Task: estimate the PBE0 result for NaLi4ReO6 [C2] (remark: doubtful: it includes the strain energy of another functional's geometry).
Answer: energy of mixing from Na5ReO6 and Li5ReO6 in the C2/m structure 19.84 meV/atom